1. NdCuSi in P63/mmc, hexagonal: r²SCAN mean energy of a set of vacancies 2.11 eV
2. LiNb7O12 in P21/c, monoclinic: HSE computed least direct gap 0.71 eV
3. Sr3SiO5 in P4/ncc, tetragonal, wavelength: 405: HSE06 with independent particles, at long wavelengths long-wave refractive index by independent particles on HSE06's bands 1.73, long-wave birefringence by independent particles on HSE06's bands 0.005 [measured: refractive index 1.785 (at 589 nm, least principal value)]
4. CoRuSbTe3 in P21, (001) surface, slab: large: r²SCAN adsorption energy of NH3 by r2SCAN -1.02 eV
5. Ca10CoCr9O38(O2) in C2, monoclinic: r²SCAN+U largest atomic moment 2.63 μB, magnetisation 0.04 T, lead of parallel spins over the best other order 8 meV per magnetic atom
6. NaBi7Sc8(BO3)16 in R-3, rhombohedral: r²SCANh volume 11.2 Å³ per atom
7. CsNO2 in P3121: r²SCAN shear modulus 3 GPa, Young's modulus 7 GPa
8. ordered RbCd0.5Zn0.5HTe in Pna21, orthorhombic: r²SCAN+rVV10 density 4.51 g/cm³, energy above competing phases 33 meV/atom, cohesive energy 2.41 eV/atom
9. Re6C3N in P-6m2, hexagonal: r²SCAN bulk modulus 409 GPa
10. Ca9Sc2O12 in C2/m: HSE computed band gap 5.28 eV
11. CsYO2 in P63/mmc, hexagonal: HSE net magnetic moment 0.00 μB per atom
12. Cu3VO4 in P-1: r²SCAN+U shear modulus 38 GPa, Young's modulus 103 GPa
13. AgBiS2 in R-3m, rhombohedral: r²SCAN+rVV10 bulk modulus 73 GPa
14. Si39C41 in Cm, monoclinic: HSE energy above competing phases 40 meV/atom
15. Mn4CoCSb4 in I4/m, tetragonal: r²SCAN bulk modulus 49 GPa
16. Mg31Ti8SnN32 in P1, triclinic: r²SCANh computed band gap 1.87 eV